| formula | symmetry | theory | volume [Å³ per atom] |
|---|---|---|---|
| MnV2O5 | Cmcm | r²SCAN | 13 |